Computed values

We ran ωB97X-D3(BJ) on the reactant complex of the gas-phase reaction CoCp(CO) + Si(OH)(NH2)3 → CoH(OSi(NH2)3)Cp(CO) (triplet; second reactant: a molecular model of a silanol on nitride; surface modeled: silicon nitride) and found that its relative entropy at 298 K and 1 bar (vs. separated reactants) is -174.4 J/(mol K), its Co–N bond length (additional bond between the reactants) is 2.18 Å, its Mayer bond order for the additional inter-reactant Co-N bond is 0.34, its Hirshfeld partial charge summed over the first reactant's atoms is -0.15 e and its sum of atomic spin populations over the first reactant is 1.95.
When the product adduct in the gas-phase ligand-exchange reaction of SiF4 with Al(CH3)3 to give SiF3CH3 and Al(CH3)2F (spin-zero state) is calculated with ωB97X-D3(BJ), the relative entropy at 298 K and 1 bar (vs. separated reactants) is -130.6 J/(mol K), the F–Al bond length (additional bond between the reactants) is 2.08 Å, the Mayer bond order for the additional inter-reactant F-Al bond is 0.26 and the Hirshfeld partial charge summed over the first reactant's atoms is -0.15 e.
We ran ωB97X-D3(BJ) on the gas-phase InF3···SiH2Cl2 adduct formed prior to ligand exchange to InClF2 and SiH2ClF (spin-zero state) and found that its relative entropy at 298 K and 1 bar (vs. separated reactants) is -147.9 J/(mol K) and its Hirshfeld partial charge summed over the first reactant's atoms is -0.16 e.
When the product complex of the gas-phase ligand exchange MoOCl4 + Al(C2H5)3 → MoO(C2H5)Cl3 + Al(C2H5)2Cl (singlet) is calculated with ωB97X-D3(BJ), the relative entropy at 298 K and 1 bar (vs. separated reactants) is -193.9 J/(mol K), the Mo–H bond length (additional bond between the reactants) is 2.26 Å, the Mayer bond order for the additional inter-reactant Mo-H bond is 0.14, the Cl–Al bond length (additional bond between the reactants) is 2.30 Å, the Mayer bond order for the additional inter-reactant Cl-Al bond is 0.58 and the Hirshfeld partial charge summed over the first reactant's atoms is -0.04 e.
We ran ωB97X-D3(BJ) on the reactant complex of the gas-phase oxygen transfer RhCl(CO) + N2O → RhOCl(CO) + N2 (triplet) and found that its relative entropy at 298 K and 1 bar (vs. separated reactants) is -111.5 J/(mol K), its Hirshfeld partial charge summed over the first reactant's atoms is -0.06 e and its sum of atomic spin populations over the first reactant is 1.95.
When an intermediate of the gas-phase oxidative addition Rh(MeCp) + Si2H6 → Rh(MeCp)(SiH3)2 (total spin 1, having the pre-existing bonds as well as the new ones) is calculated with ωB97X-D3(BJ), the relative entropy at 298 K and 1 bar (vs. separated reactants) is -158.9 J/(mol K), the rhodium–hydrogen interatomic distance (shorter additional reactant–reactant bond) is 1.82 Å, the Mayer bond order of the shorter additional Rh-H bond between the two reactants is 0.30, the Rh–H bond length for the longer additional bond between the two reactants is 1.85 Å, the Rh-H Mayer bond index for the longer of the additional bonds between the reactant fragments is 0.28 and the Hirshfeld partial charge summed over the first reactant's atoms is 0.12 e.
When the reactant complex of the gas-phase abstraction Ru(CH2CHCHCH2)(PhEt) + OH → Ru(cyclo[C(CHCH3)CHCHCHCHCH])(CH2CHCHCH2) + H2O (doublet; PhEt: ethylbenzene) is calculated with ωB97X-D3(BJ) (ωB97X-V for some structures), the relative entropy at 298 K and 1 bar (vs. separated reactants) is -119.9 J/(mol K).
We ran ωB97X-D3(BJ) on the reactant complex (RC) of the protolysis BBr3(g) + N2H4(g) → BBr2NHNH2(g) + HBr(g) (spin-zero state) and found that its relative entropy at 298 K and 1 bar (vs. separated reactants) is -166.7 J/(mol K) and its Hirshfeld partial charge summed over the first reactant's atoms is -0.39 e.
When the product complex of the gas-phase silylation MoH2Cp2 + SiH4 → MoH2(SiH3)Cp + CpH (spin-zero state) is calculated with ωB97X-D3(BJ), the relative entropy at 298 K and 1 bar (vs. separated reactants) is -147.6 J/(mol K), the C–Si bond length (additional bond between the reactants) is 2.66 Å, the Mayer bond order for the additional inter-reactant C-Si bond is 0.18, the H–Si bond length (additional bond between the reactants) is 1.99 Å, the Mayer bond order for the additional inter-reactant H-Si bond is 0.22 and the Hirshfeld partial charge summed over the first reactant's atoms is 0.13 e.
We ran ωB97X-D3(BJ) on the product complex of the gas-phase reaction Hf(N(CH3)2)3Cp + C6H5OH → Hf(OC6H5)(N(CH3)2)2Cp + HN(CH3)2 (singlet; second reactant: a molecular model of a phenolic hydroxyl; surface modeled: an oxidised carbon mask, or a resist) and found that its relative entropy at 298 K and 1 bar (vs. separated reactants) is -212.4 J/(mol K) and its Hirshfeld partial charge summed over the first reactant's atoms is 0.18 e.
We ran ωB97X-D3(BJ) on an intermediate of the gas-phase ligand exchange ScBr3 + BH3 → ScHBr2 + BH2Br (singlet, with both the old and the new bonds) and found that its relative entropy at 298 K and 1 bar (vs. separated reactants) is -143.3 J/(mol K), its Sc–B bond length (additional bond between the reactants) is 2.36 Å, its Mayer bond order for the additional inter-reactant Sc-B bond is 0.35, its Sc–H bond length (additional bond between the reactants) is 2.14 Å, its Mayer bond order for the additional inter-reactant Sc-H bond is 0.20 and its Hirshfeld partial charge summed over the first reactant's atoms is 0.13 e.
When the reactant complex of the gas-phase oxidative addition RhCl(CO) + CH3OH → RhH(CH3O)Cl(CO) (triplet) is calculated with ωB97X-D3(BJ), the relative entropy at 298 K and 1 bar (vs. separated reactants) is -126.5 J/(mol K), the Hirshfeld partial charge summed over the first reactant's atoms is -0.09 e and the sum of atomic spin populations over the first reactant is 1.92.